Task: estimate the hybrid DFT (HSE06) result for AlHBr (C2/m) (on the lattice of InHBr).
Answer: theoretical smallest direct gap 2.325 eV

Q: What does hybrid DFT (HSE06) give for Ag2TeI4 (I4/m) (-0.8% biaxial strain in the (100) plane)?
A: The lowest optical phonon at the zone centre (negative if imaginary) is 31.41 cm⁻¹.

Task: estimate the MACE-MPA-0 (machine-learned potential) result for PtPbPO6 (No. 149) (on the lattice of PtPbAsO6) (remark: without LO-TO splitting).
Answer: top optical phonon 648 cm-1

Task: estimate the r²SCAN+SOC result for Y2SiS (No. 166).
Answer: energy of formation -1.61 eV/atom

Q: What does r²SCAN+rVV10 give for YPd2Ge2 (No. 139)?
A: The energy of formation is -0.87 eV/atom.

Task: estimate the HSEsol result for Ti2Ru5Ir (No. 38).
Answer: volume 13.6 Å³/atom

Q: What does SevenNet-0+D3(BJ) (machine-learned potential) give for copper metasilicate (No. 51) (+0.5% biaxial strain in the (001) plane) (remark: not the ground state; without LO-TO splitting)?
A: The top optical phonon is 905 cm-1.

Q: What does DFT (r2SCAN) give for InAuSb2 (Cmmm) (remark: doubtful)?
A: The mean Fermi velocity is 6.861 10⁵ m/s.